Calculated properties

## NiSr2N2 [I4/mmm]
r2SCAN shifted to the HSE06 gap results
index of refraction at 589 nm for light polarized perpendicular to the c-axis: 2.42
real part of the refractive index for E ∥ c at 589 nm: 3.00

## WCoMg2O6 [R3]
r2SCAN+U results
formation enthalpy: -2.39 eV atom⁻¹

## Pd3CoBi2O8 [P-1]
r2SCAN+U results
EFG Vzz (Bi): -30.8 ×10²¹ V/m²
asymmetry parameter of the electric field gradient at Bi: 0.66
absolute value of eQV_zz/h at the bismuth nucleus: 314 MHz
highest nuclear quadrupole resonance frequency of bismuth: 50.4 MHz
EFG Vzz (Co): 2.90 ×10²¹ V/m²
asymmetry parameter of the electric field gradient at Co: 0.67

## SnK2AsH [P21/m]
r2SCAN+rVV10 results
distance to the convex hull: 0.0 meV/atom
E_coh per atom: 2.58 eV atom⁻¹
mass density: 3.22 g/cm3
formation energy with SOC: -0.436 eV atom⁻¹

## InAg5Ba12 [Immm]
DFT (r2SCAN) results
formation enthalpy: -0.21 eV atom⁻¹

## PtV2N [R-3m]
DFT (r2SCAN) results
calculated band gap with SOC: 0.00 eV

## IrNi3Ca2Sb4 [P-4m2]
DFT (r2SCAN) results
nearest-neighbour Ni–Sb distance: 2.48 Å
nearest-neighbour Ir–Sb distance: 2.61 Å
nearest-neighbour Ca–Sb distance: 3.32 Å

## ZrSe2 [P21/m]
DFT (r2SCAN) results
elastic constant C46: 11.7 GPa

## C36H34CoN2O6 [P-1]
r2SCAN+rVV10 results
net magnetization: 0.04 μB per atom

## AlCuLa6 [I4/mmm]
DFT (r2SCAN) results
average atomic basin volume of lanthanum from Bader analysis: 33.3 Å^3
average atomic basin volume of copper from Bader analysis: 27.4 Å^3
average atomic basin volume of aluminum from Bader analysis: 31.9 Å^3

## AlInMgSe4 [I-4]
r2SCAN+rVV10 results
G-modulus: 17.6 GPa
E: 45.3 GPa
Poisson's ratio: 0.29
mass density: 4.25 g/cm3
bulk modulus (K): 35.8 GPa
universal anisotropy index A^U: 1.5

## La2MoO10Se2 [P-1]
DFT (r2SCAN) results
hole mass 14° off the (010) normal: 6.4 mₑ
effective mass of holes at 14° to the a-axis: 34 mₑ

## Mn2GaC MAX phase [P63/mmc]
DFT (r2SCAN) results
absolute value of eQV_zz/h at the gallium nucleus: 41.0 MHz
highest nuclear quadrupole resonance frequency of gallium: 20.5 MHz
EFG Vzz (C): 0.46 ×10²¹ V/m²
asymmetry parameter of the electric field gradient at C: 0.00

## GaSc4AsSe2 [P2/m]
DFT (r2SCAN) results
absolute value of eQV_zz/h at the arsenic nucleus: 8.38 MHz
highest nuclear quadrupole resonance frequency of arsenic: 4.20 MHz

## LuTeCl [Pmmn]
r2SCAN+rVV10 results
effective mass of holes in the a direction: 0.20 mₑ
b-axis hole mass mh,b: 0.51 mₑ
hole effective mass along the c axis: 13 mₑ

## CuCa2Li7N4 [Imm2]
r2SCAN shifted to the HSE06 gap results
refractive index for 589 nm light polarised parallel to the a-axis: 2.77
n (E ∥ b, λ = 589 nm): 2.47
real part of the refractive index for E ∥ c at 589 nm: 2.48

## KAc(CN2)2 [I422]
DFT (r2SCAN) results
EFG Vzz (C): -4.22 ×10²¹ V/m²
asymmetry parameter of the electric field gradient at C: 0.00
EFG Vzz (N): 0.91 ×10²¹ V/m²
asymmetry parameter of the electric field gradient at N: 0.75
absolute value of eQV_zz/h at the nitrogen nucleus: 0.448 MHz
highest nuclear quadrupole resonance frequency of nitrogen: 0.420 MHz

## Mg5ZnAl2 [Cmcm]
DFT (r2SCAN) results
absolute value of eQV_zz/h at the aluminum nucleus: 2.45 MHz
highest nuclear quadrupole resonance frequency of aluminum: 0.672 MHz

## CoHf2Si2 [C2/m]
DFT (r2SCAN) results
volume per atom: 15.4 Å3/atom

## ordered Hf0.5Zr0.5Ta2 [F-43m]
DFT (r2SCAN) results
average atomic basin volume of hafnium from Bader analysis: 16.9 Å^3
average atomic basin volume of zirconium from Bader analysis: 16.3 Å^3
average atomic basin volume of tantalum from Bader analysis: 21.8 Å^3

## TaMn2Pt9 [P4/mmm]
DFT (r2SCAN) results
logarithmic derivative of the magnetic moment with respect to volume: 0.38
bulk modulus (K): 241 GPa

## CoLiPO4 [C2/c]
r2SCAN+U shifted to the HSE06 gap results
principal refractive index at 589 nm (axis inclined 43° to c): 1.72
principal refractive index at 589 nm (44° from a): 1.73
n (E ∥ b, λ = 589 nm): 1.76

## Ga5Pt11 [P2/m]
DFT (r2SCAN) results
volume per atom: 14.9 Å3/atom

## Al4AgBa2Ge3 [P-4m2]
DFT (r2SCAN) results
mean Bader effective charge QB of Ba: 1.20 e
mean Bader effective charge QB of Ag: -1.29 e
mean Bader effective charge QB of Al: 1.11 e
mean Bader effective charge QB of Ge: -1.85 e

## Hg2CuSrF8 [P-1]
r2SCAN+U results
net magnetization: 0.08 μB per atom

## Cs3KZn2Sn2 [Pm]
DFT (r2SCAN) results
elastic constant C46: 2.2 GPa

## Cr2Mg2O7 [C2/m]
r2SCAN+U shifted to the HSE06 gap results
refractive index n (λ → ∞): 2.87
electronic contribution to the dielectric constant: 8.24
long-wavelength Δn: 1.456
birefringence Δn at 589 nm: 2.312
absorption threshold for vertical transitions at α = 1 μm⁻¹: 1.03 eV
calculated absorption onset relative to the band gap: 0.04 eV

## NiRh4CuAl2 [P4/mmm]
DFT (r2SCAN) results
EFG Vzz (Cu): 0.50 ×10²¹ V/m²
asymmetry parameter of the electric field gradient at Cu: 0.00
absolute value of eQV_zz/h at the copper nucleus: 2.66 MHz
highest nuclear quadrupole resonance frequency of copper: 1.33 MHz

## Pd3MgSc4 [P4/mmm]
DFT (r2SCAN) results
Sc 3d partial density of states at the Fermi level per eV per Sc atom: 0.78
Pd 4d partial density of states at the Fermi level per eV per Pd atom: 0.17

## MnZr5N6 [C2/m]
DFT (r2SCAN) results
average atomic basin volume of manganese from Bader analysis: 9.7 Å^3
average atomic basin volume of zirconium from Bader analysis: 11.3 Å^3
average atomic basin volume of nitrogen from Bader analysis: 12.8 Å^3

## Au2Cu3Pt [Cmmm]
DFT (r2SCAN) results
elastic constant C44: 78.5 GPa
elastic constant C55: 78.2 GPa
elastic constant C66: 61.3 GPa

## Sn2UK2S6 [C2/m]
hybrid DFT (HSE06) results
calculated direct gap Eg^dir: 1.49 eV
calculated band gap with SOC: 1.15 eV
calculated minimum direct band gap with spin-orbit coupling: 1.21 eV